DFT results

According to GGA-PBEsol, GaInSc₂O₆ (space group R3) has a calculated largest gap near EF of 3.050 eV and a calculated ε(lowest unoccupied) − ε(highest occupied) of 3.050 eV. At the LDA level, a neutral oxygen monovacancy (V_O) (next to 6 Mg) in ZnMg₂O₃ (space group P3̄m1) (24-atom simulation cell) (remark: doubtful) shows a calculated largest gap near EF of 0.825 eV. According to HSE, substitutional titanium on the scandium site (Ti_Sc) in ScGeBiTe₄ (space group R3m) (on 1 of 4 sublattice sites) (remark: doubtful) has a calculated largest gap near EF of 0.435 eV. According to GGA-PBEsol, a neutral oxygen monovacancy (V_O) (site 4 of 4) in Hf₃ZrO₈ (space group Pmmm) (24-atom simulation cell) has a calculated largest gap near EF of 2.322 eV and a calculated ε(lowest unoccupied) − ε(highest occupied) of 0.813 eV. At the HSE06@PBE level, caesium tetrabromozincate (space group Pnma) shows a calculated largest gap near EF of 4.960 eV and a calculated ε(lowest unoccupied) − ε(highest occupied) of 4.960 eV. According to HSE, neutral titanium on the hafnium site (Ti_Hf) in TiZrHf₂O₈ (space group P4̄2m) (24-atom simulation cell) has a calculated largest gap near EF of 4.310 eV and a calculated ε(lowest unoccupied) − ε(highest occupied) of 4.310 eV. According to PBE+D3, In2GaAlO6 (space group P-6m2) has a calculated largest gap near EF of 1.873 eV and a calculated ε(lowest unoccupied) − ε(highest occupied) of 1.873 eV. At the rev-vdW-DF2 level, rubidium perrhenate (space group C2/c) shows a calculated largest gap near EF of 4.296 eV and a calculated ε(lowest unoccupied) − ε(highest occupied) of 4.296 eV.